DFT results

When the recoil ejection of Cl from the surface of chlorinated monoclinic HfO2(-111), with 2.3 terminal Cl and 6.9 bridging Cl per nm² (primary knock-on atom Cl in the topmost position, 1 Cl–Hf bond to the slab, directed along the normal toward vacuum, 1.31 nm² cell, 0 K) is calculated with r²SCAN, the r(Cl–Hf) of the bond to the substrate prior to the kick is 2.42 angstrom, the pre-recoil Bader charge Q_B of the Cl that receives the kick is -0.66 e and the pre-recoil average Bader net charge of the hafnium atoms bonded to it is 2.57 e.